Simulation summary

| compound | symmetry | system | theory | result |
|---|---|---|---|---|
| Sn2GePb | Pmm2 | +2.4% [010]/[001] shear strain | DFT-PBEsol | mean distance to the nearest neighbour 2.736 Å; shortest distance from Sn to its first shell of neighbours 2.696 Å; longest distance from Sn to its first shell of neighbours 2.875 Å |
| WMoSiN | Pmm2 | ε = +3% along [010], all other strain components zero | DFT-PBE | mean distance to the nearest neighbour 2.296 Å; shortest distance from Mo to its first shell of neighbours 2.201 Å; longest distance from Mo to its first shell of neighbours 2.201 Å |
| La2BiSb3 | Aem2 | -3% (001) biaxial strain, out-of-plane dimension fixed | DFT-PBEsol | mean distance to the nearest neighbour 3.064 Å; shortest distance from La to its first shell of neighbours 3.171 Å; longest distance from La to its first shell of neighbours 3.426 Å |
| NbSeI2 | - | nanosheet, isotropic in-plane strain of -2.4% | DFT-PBEsol | mean distance to the nearest neighbour 2.553 Å; height between the outermost atoms 4.541 Å; shortest distance from Se to its first shell of neighbours 2.293 Å; longest distance from Se to its first shell of neighbours 2.293 Å |